DFT results

According to MACE-MPA-0 (machine-learned potential), AgPtScZn(110) (F-43m) (t_film = 6.8 Å) has a surface energy σ of 0.97 J/m².
At the HISS level, the (010) facet of yttrium sesquitelluride (Y2Te3) (Fddd) (t_film = 12.1 Å) shows a calculated minimum direct band gap of 1.785 eV.
At the r2SCAN-L level, Hg at the In position in In2MnTi6 (P-62m) (substituted fraction x = 1/6) (remark: doubtful: it includes the strain energy of another functional's geometry) shows a substitutional energy of 0.63 eV.
According to rMS-RPBEl, Au at the Ir position in CaIr4Zn8 (I4/mmm) (25% Au doping) has a D(E) averaged from about 0.4 eV below to about 0.4 eV above E_F of 0.397 states/eV per atom.
According to DFT-r2SCAN, a neutral missing Ga atom in Ag9Ga2Sn (P4/mmm) (24-atom supercell) has a mean outward displacement of first-shell atoms from the defect site of -0.016 Å and a maximum host-atom displacement of 0.072 Å.
According to HSE06+D3(BJ), AsS3Sc (P21/m) has a mean atomic volume of 20.3 Å³/atom.
According to DFT-PBEsol, Se at the S position in Al2SSi (I-42d) (6.25% Se doping) has a calculated widest gap in the density of states around E_F of 1.021 eV and a calculated HOMO-LUMO energy gap ΔE_HL of 1.021 eV.
According to DFT-r2SCAN, the (110) surface of Ti2Pd2InBi (I-42d) (8.8 Å film) has a work function Φ of 4.04 eV.
At the r2SCAN+SOC level, Al3Nb3Pd2 (P-62m) shows a D(E) averaged from about 0.4 eV below to about 0.4 eV above E_F of 0.554 states/eV per atom.
At the DFT (LDA) level, AuPdV(110) (I4mm) (t_film = 3.9 Å) (remark: doubtful) shows a maximum local spin moment of 1.157 Bohr magnetons.
At the MS2 level, Pb substituting for Pd in PdSe2 (Pa-3) (1 in 8) (remark: doubtful: it includes the strain energy of another functional's geometry) shows a substitutional energy of 0.57 eV.
According to BEEF-vdW, AlFe2Hf (P4/mmm) has a D(E) averaged from about 0.4 eV below to about 0.4 eV above E_F of 1.012 states/eV per atom, a spin polarization around the Fermi energy of -49.13 %, a G_Hill of 87.52 GPa, a Young's modulus (Voigt–Reuss–Hill average) of 223.0 GPa, an elastic stiffness constant C11 of 279.1 GPa and an elastic stiffness constant C12 of 110.5 GPa.